[PBEsol on HSE06 geometries] beta-Ga2O3 (#12), point defect Cu_Ga, charge 0, spin 1, on the Ga site with 6 O at a mean 2.00 Å, about Cs symmetry, nucleus: Ga with 4 O at 1.83 to 1.87 Å, 3.28 Å from the atom with the most spin: nuclear quadrupole coupling constant (NQCC) of gallium-69 = 15.3 MHz, Voronoi atomic spin population ρ = 0.001 electrons
[r²SCAN on HSE06 geometries] wurtzite GaN (P63mc), Pt on Ga's site, charge 0, spin 3/2, about C3v symmetry, nucleus: Ga with 4 N at 1.94 to 1.96 Å, 5.21 Å from the atom with the most spin: nuclear quadrupole coupling constant (NQCC) of gallium-69 = 3.31 MHz, Voronoi atomic spin population ρ = 0.002 electrons
[hybrid DFT (HSE06)] InGaZnO4 (#10), point defect Li_Zn, Ga and Zn ordered in rows, charge 0, spin 1/2, about C1 symmetry, nucleus: Ga with 4 O at 1.84 to 1.87 Å, 2.66 Å from the atom with the most spin: nuclear quadrupole coupling constant (NQCC) of gallium-69 = 10.8 MHz, η_EFG = 0.63, Voronoi atomic spin population ρ = -0.004 electrons, N_s↑ − N_s↓ in the atom's PAW sphere = -0.002 electrons, integrated p spin density inside the atomic PAW sphere = -0.004 electrons, integrated d spin density inside the atomic PAW sphere = 0.001 electrons